DFT results

r2SCAN+rVV10 with HSE06 band edges run on cristobalite-like germanium diselenide (I-42d), point defect Pt_{Ge} (remark: spin-orbit coupling matters here, and is left out; less sure for a partly filled d or f shell) finished: (−1/−2) charge transition level above the VBM = 1.74 eV, (−1/−2) charge transition level below the CBM = 0.64 eV, (−2/−3) charge transition level above the VBM = 2.07 eV, (−2/−3) charge transition level below the CBM = 0.30 eV
r2SCAN+rVV10 on r2SCAN geometries run on additional silver atom in the amorphous AlN matrix, net charge -1, Fermi energy at midgap, cell average over ground-state sites (remark: not checked against measurements; a learned potential made the glass) finished: E_sol vs. bulk Ag = 2.73 eV, formation energy with μ_Ag set to the energy of an isolated Ag atom = -0.44 eV
DFT (r2SCAN) run on a-InGaO (In:Ga = 3:1), O atom (bonded to 4 In; 3.63 Å from the defect) at an O vacancy holding one H (charge +1; as H on metal; the missing O was bonded to 3 In and 1 Ga; nearest metals Ga at 2.0 Å, In at 2.1 Å, In at 2.2 Å, In at 2.4 Å and In at 3.6 Å) (remark: not checked against measurements; a learned potential made the glass; without the cell's charged background, about 0.2 eV higher per unit of positive charge; with the core hole its sign may differ) finished: initial-state O 1s core-level binding energy shift relative to the O average in the defect-free film = -0.14 eV, initial-state O 1s core-level binding energy shift relative to the same atom in the defect-free structure = 0.05 eV
r2SCAN+rVV10 run on bare, distorted (100) surface of cubic TaN, I atom (bonded to Si, and to Ta of the surface; one of 2 alike) of intact adsorbed SiH2I2, 0.65 nm⁻² coverage (remark: the thin slab distorts; the surface is metastable, as it has a lower form; at best metastable, as a reacted form is lower) finished: iodine–silicon bond length = 2.80 angstrom, adsorbate–substrate bond distance d(I–Ta) = 2.94 angstrom, height along the surface normal, measured from the adsorbate-free slab's topmost heavy atom = 2.3 angstrom
optB88-vdW//rev-vdW-DF2 run on 1,3-cyclohexadiene overlayer on iridium(100), 1.86 nm² cell, chd: 1,3-cyclohexadiene (remark: not checked against measurements; a forced packing, past saturation) finished: mean adsorption energy per adsorbate at 3.2 per nm² (negative values mean binding) = -2.11 eV, mean adsorption energy per adsorbate at 4.3 per nm² (negative values mean binding) = -1.27 eV
DD-PBE0 on HSE06 geometries run on w-aluminum nitride, Hf_{Al}–Zr_{Al} complex, charge +1, spin 1/2, about C1 symmetry, nucleus: Zr with 4 N at 2.04 to 2.10 Å, part of the defect and with the most spin (remark: hardly checked against measurements for such a metal; much of the isotropic part may be the PAW potential's error; the isotropic part is numerically unsure by about 3 MHz; the orbital term is left out, and may be large; the isotropic part lacks core polarization) finished: ⁹¹Zr isotropic hyperfine coupling constant = -10.7 MHz
RPBE//rev-vdW-DF2 run on adsorbed Ni(CO)4 splitting into adsorbed Ni(CO)3 and adsorbed CO on the Si-terminated (111) facet of NiSi2, precovered with 5.2 CH3 nm⁻², in-plane cell area 1.15 nm² (remark: it binds differently on the clean surface) finished: transition-state destabilization relative to the clean surface, both energies referenced to the gas (positive = less stable) = 0.70 eV
ωB97X-D3(BJ) run on pre-reaction complex of the gas-phase ligand exchange AlH(CH3)Cl + AlH3 → AlH2Cl + AlH2(CH3), spin singlet finished: entropy minus the summed entropies of the isolated reactants, all at 1 bar and 298 K = -152.7 J/(mol K), bond length d_Al–Al of the additional intermolecular bond between the reactants = 2.58 angstrom, Al–Al Mayer bond order (additional bond between the reactants) = 0.37, length of the extra hydrogen-aluminum bond connecting the two reaction partners = 1.73 angstrom, order of the additional hydrogen-aluminum bond between the two reacting species from Mayer analysis = 0.47, Hirshfeld charge of the first reactant fragment = 0.00 e
DFT (r2SCAN) run on a-GaZnO (Ga:Zn = 1:1), O atom (bonded to 2 Ga and 2 Zn; to 2 Ga and 1 Zn without the defect; 3.54 Å from the defect) at an O vacancy holding two H (charge +2; as one H on metal and a hydroxyl; the missing O was bonded to 2 Ga and 1 Zn; nearest metals Ga at 1.9 Å, Ga at 1.9 Å, Ga at 3.5 Å, Zn at 3.8 Å and Ga at 3.8 Å) (remark: not checked against measurements; a learned potential made the glass; includes a lasting rearrangement of the glass; without the cell's charged background, about 0.2 eV higher per unit of positive charge; with the core hole its sign may differ) finished: initial-state O 1s core-level binding energy shift relative to the O average in the defect-free film = 0.34 eV, initial-state O 1s core-level binding energy shift relative to the same atom in the defect-free structure = 0.53 eV
RPBE run on Pt at the Mo/β-Si3N4 coincidence phase boundary, (110) plane of Mo against (0001) plane of β-Si3N4, solute coverage 1 atom per 1.05 nm², 15:2 coincidence cell, 19.5° rotation, Si3N4 strained 3.6% and 1.5% (remark: the same calculation in r2SCAN missed its lab check; an idealized interface, with no sites tried inside the Si3N4; the fracture surfaces are metastable; the parted face has a broken bond, near which the guest sits; includes a transfer of charge that parted faces wouldn't have) finished: change in ideal work of separation per segregant atom, Rice-Wang thermodynamic model, segregant on the Si3N4 fracture surface (negative if embrittling) = 1.02 eV
DFT (r2SCAN) run on additional ruthenium atom in the amorphous Ge2As3Se5 matrix, for q = 0, averaged over cells with only the lowest-energy site of each counted (remark: this method missed its lab check; a learned potential made the glass; the guest binds to a flaw of the glass in some cells) finished: first-neighbour distance of the Ru atom = 2.41 angstrom
HSE06 (partly with r2SCAN force constants) + T-matrix and Boltzmann transport run on bixbyite indium sesquioxide (Ia-3), point defect Zn_{In}, C2 In site, charge state +3, 2 unpaired electrons, phonon scattering by free carriers neglected, 1e20 cm⁻³ defects (remark: the same calculation in r2SCAN missed its lab check on dopants that give free carriers; the defect's scattering is probably a little low; leaves out scattering by the defect's spin or reorientation; rough, as an atom is too loosely held to be harmonic) finished: lattice thermal conductivity reduction at 300 K = 33 %, added lattice thermal resistivity Δ(1/κ_L) at 300 K = 38 m K/kW
LAK on r2SCAN geometries run on a-InGaZnO (In:Ga:Zn = 2:1:3), Zn atom (bonded to 3 O; to 4 O without the defect; 2.94 Å from the defect) at interstitial H (charge -1; as H on metal; nearest metals Zn at 1.7 Å, In at 1.9 Å, Zn at 2.9 Å, Zn at 3.4 Å and Ga at 3.5 Å) (remark: such values missed their lab check; a learned potential made the glass; usually not the lowest form at this charge; includes a lasting rearrangement of the glass) finished: ⁶⁷Zn NMR quadrupolar coupling parameter C_Q = 55.0 MHz
transition-state theory on r2SCAN+rVV10 run on (101) surface of α-cristobalite SiO2 with 4.9 Q³ silanols per nm², reaction O-SnCl3* + H2O → O-SnCl2(OH)* + HCl (co-reactant's ligand exchange; following O-H* + SnCl4 → O-SnCl3* + HCl; the grafted Sn is bonded to one O of the surface), in-plane supercell area of 1.63 nm² (remark: this method missed its lab check on barriers; the products lie above the transition state) finished: log10 of the first-order rate constant in s⁻¹ for barrier crossing from the adsorbed state at 400 °C = 5.6
hybrid DFT (HSE06) run on Mg,W-codoped polar orthorhombic Hf0.5Zr0.5O2 (Pca2₁) with 6.25% Mg and 6.25% W on the cation sites, fully relaxed, single Hf14Zr14Mg2W2O64 SQS (remark: not checked against measurements) finished: mean optical dielectric constant = 4.58
ωB97X-D3(BJ) run on the gas-phase abstraction Pt(CH3)2(cod) + O → Pt(cyclo[CH2CH2CHCHCH2CHCHCH])(CH3)2 + OH, cod: 1,5-cyclooctadiene finished: Hirshfeld charge of Pt in the first product = 0.35 e, distance between the newly bonded O and H atoms in the second product = 0.98 angstrom, Mayer bond order (MBO) of the newly formed O–H bond in the second product = 0.99, q(O) (Hirshfeld, second product) = -0.17 e
rev-vdW-DF2 run on heterostructure of monolayer Bi2Se3 on polar monolayer α-In2Se3, 1×1 Bi2Se3 on the tetrahedral side of a 1×1 polar layer strained to match, P toward Bi2Se3 (remark: not checked against measurements) finished: electrostatic potential step ΔV (upper minus lower vacuum) = 1.087 V
DFT (r2SCAN) run on bcc W Σ3 (112)[1-10] coherent twin boundary with H at the boundary, interstitial dopant, areal concentration 1.36×10¹⁸ m⁻² finished: shortest hydrogen-tungsten distance = 1.96 angstrom, Bader partial charge on the H solute = -0.49 e, segregation-induced normal expansion of the grain boundary, relative to the undecorated boundary = 0.02 angstrom
transition-state theory on HSE06-D3(BJ) on r2SCAN+rVV10 geometries run on one N atom on free-standing monolayer 1H-WS2 with two S vacancies, one in each face and as close as they can be (remark: not checked against measurements; bonds of the sheet break open; only between two bound sites, not for getting free; leaving the opening costs more; rough, by a factor of ten or more; no tunnelling) finished: decadic logarithm of the rate coefficient in s⁻¹ for surmounting the through-sheet barrier from the landing site at 25 °C = 7.6, decadic logarithm of the rate coefficient in s⁻¹ for surmounting the through-sheet barrier from the landing site at 400 °C = 10.7
DFT (r2SCAN) run on amorphous In-Zn oxide (In:Zn = 1:5), O atom (bonded to 1 In and 3 Zn; 3.59 Å from the defect) at an O vacancy holding one H (charge +1; as H on metal; the missing O was bonded to 4 Zn; nearest metals Zn at 1.9 Å, Zn at 2.0 Å, Zn at 2.1 Å, Zn at 3.1 Å and Zn at 3.1 Å) (remark: such values missed their lab check; a learned potential made the glass; the sign means little, as η is near 1) finished: ¹⁷O quadrupolar coupling constant C_Q = -2.01 MHz, quadrupole asymmetry parameter η = 0.93
r2SCAN+rVV10//rev-vdW-DF2 run on loss of one I atom from adsorbed SiH3I to the surface, forming SiH3* and I*, on Si-terminated Mo5Si3(110) (remark: not checked against measurements) finished: reaction energy with each species adsorbed separately = -1.20 eV
DFT (r2SCAN) run on a-InZnO (In:Zn = 1:2), Zn atom (bonded to 4 O at 1.91 to 2.04 Å), no defects, quench #6 (remark: such values missed their lab check; a learned potential made the glass) finished: ⁶⁷Zn NMR quadrupolar coupling parameter C_Q = 29.7 MHz, quadrupole asymmetry parameter η = 0.62
ωB97M-V//ωB97X-D3(BJ) run on gas-phase ligand exchange between Co(CH2CHCH2)(CO)3 and SiCl4 to form CoCl(CO)3 and SiCl3CH2CHCH2 finished: Eckart tunneling correction factor at 100 °C for the highest transition state on the triplet path = 1, Eckart tunneling correction factor at 200 °C for the highest transition state on the triplet path = 1, Eckart tunneling correction factor at 300 °C for the highest transition state on the triplet path = 1, Eckart tunneling correction factor at 400 °C for the highest transition state on the triplet path = 1
HSE06-D3(BJ)//r2SCAN+rVV10 run on bulk crystalline LaCl3 (P63/m), etch reaction LaCl3(s) + 2 H2(g) → LaH2Cl(g) + 2 HCl(g) (remark: only r2SCAN+rVV10 has a lab check's verdict) finished: ΔE_rxn per atom removed (overall reaction) = 8.42 eV